rev-vdW-DF2 predicts that the surface reaction (CH3)3CNH2_ads → CH3C(CH2)(CH3)NH2_ads + H_ads on Ru(0001) with 7.9 × 10¹⁴ cm⁻² of preadsorbed NH (periodic surface cell of 1.02 square nanometres) has a C-H distance in the transition state (breaking bond) of 1.55 Å, a magnitude of the transition state's imaginary frequency (rigid slab) of 859 cm-1, a net Bader charge on the adsorbate in the transition state of -0.12 e and a zero-point correction to the forward barrier of -0.16 eV.

rev-vdW-DF2 predicts that the breakdown of surface-bound CH3 to adsorbed CH2 and one H adatom on iridium (211) precovered with 8.2 × 10¹⁴ CH3/cm² (periodic surface cell of 1.09 square nanometres) (remark: the barrier may be too high, as the path starts above the reactants' lowest state) has a C-H distance in the transition state (breaking bond) of 1.46 Å, a magnitude of the transition state's imaginary frequency (rigid slab) of 766 cm-1, a net Bader charge on the adsorbate in the transition state of -0.13 e and a zero-point correction to the forward barrier of -0.12 eV.

rev-vdW-DF2 gives the loss of one H atom from adsorbed CH3CH2I to the Mo(110) surface, leaving CH3CHI* and H*, at a fluorine precoverage of 10.7 atoms per nm² (periodic surface cell of 1.12 square nanometres) (remark: the layer has a lower arrangement that the search missed; the layer rearranges into a higher form than its reference, and a lower one may exist) a C-H distance in the transition state (breaking bond) of 1.47 Å, a magnitude of the transition state's imaginary frequency (rigid slab) of 716 cm-1, a net Bader charge on the adsorbate in the transition state of -0.14 e and a zero-point correction to the forward barrier of -0.15 eV.